Within r2SCAN, Pb2O(SO4) (space group C2/m) is found to have a high-frequency dielectric constant ε∞ (r2SCAN) of 3.81.

orthorhombic MgZr2O5 (space group No. 63) was studied in r2SCAN, where its high-frequency dielectric constant ε∞ (r2SCAN) equals 3.72.

rhombohedral YOF (space group No. 166) was studied in r2SCAN, where its high-frequency dielectric constant ε∞ (r2SCAN) equals 3.24.

cubic Mg3ZnTe4 (space group No. 215) was studied in r2SCAN, where its high-frequency dielectric constant ε∞ (r2SCAN) equals 5.57.

La8Nb7VO32 (space group P2) was studied in r2SCAN, where its high-frequency dielectric constant ε∞ (r2SCAN) equals 4.45.

Within r2SCAN, Ag2GaAlTe4 (space group I-4) is found to have a high-frequency dielectric constant ε∞ (r2SCAN) of 8.67.

Within r2SCAN, BeCN2 (space group I-4m2) is found to have a high-frequency dielectric constant ε∞ (r2SCAN) of 3.51.

Within r2SCAN, orthorhombic GaO (space group No. 44) is found to have a high-frequency dielectric constant ε∞ (r2SCAN) of 4.10.

monoclinic NaNb3O8 (space group No. 14) was studied in r2SCAN, where its high-frequency dielectric constant ε∞ (r2SCAN) equals 4.93.

pyrochlore La2Sn2O7 was studied in r2SCAN, where its high-frequency dielectric constant ε∞ (r2SCAN) equals 4.19.

Within r2SCAN, tetragonal Y2Hf2O5S2 (space group No. 139) is found to have a high-frequency dielectric constant ε∞ (r2SCAN) of 4.79.

triclinic Na4SiO4 (space group No. 2) was studied in r2SCAN, where its high-frequency dielectric constant ε∞ (r2SCAN) equals 2.38.

monoclinic CdAl4O7 (space group No. 15) was studied in r2SCAN, where its high-frequency dielectric constant ε∞ (r2SCAN) equals 2.86.

V2O5 (space group C2/m) was studied in r2SCAN, where its high-frequency dielectric constant ε∞ (r2SCAN) equals 5.18. Experiment gives V2O5 (Pmmn) an electronic permittivity of 4.

Within r2SCAN, BaY2Se4 (space group Pnma) is found to have a high-frequency dielectric constant ε∞ (r2SCAN) of 6.17.

Within r2SCAN, orthorhombic ZnAlSbTe (space group No. 31) is found to have a high-frequency dielectric constant ε∞ (r2SCAN) of 9.05.

γ-Cu3SbS3 was studied in r2SCAN, where its high-frequency dielectric constant ε∞ (r2SCAN) equals 9.71.

monoclinic Tm4B6O15 (space group No. 15) was studied in r2SCAN, where its high-frequency dielectric constant ε∞ (r2SCAN) equals 3.43.

monoclinic Y2ZrO5 (space group No. 15) was studied in r2SCAN, where its high-frequency dielectric constant ε∞ (r2SCAN) equals 4.17.

tetragonal Mg2SnSiN4 (space group No. 121) was studied in r2SCAN, where its high-frequency dielectric constant ε∞ (r2SCAN) equals 4.94.

Within r2SCAN, orthorhombic BaSrPb2O6 (space group No. 26) is found to have a high-frequency dielectric constant ε∞ (r2SCAN) of 6.22.

Within r2SCAN, tetragonal In2SeS2 (space group No. 109) is found to have a high-frequency dielectric constant ε∞ (r2SCAN) of 4.79.

alpha-Bi2O3 (space group P21/c) was studied in r2SCAN, where its high-frequency dielectric constant ε∞ (r2SCAN) equals 6.10.

orthorhombic Al5As3Se3 (space group No. 25) was studied in r2SCAN, where its high-frequency dielectric constant ε∞ (r2SCAN) equals 6.65.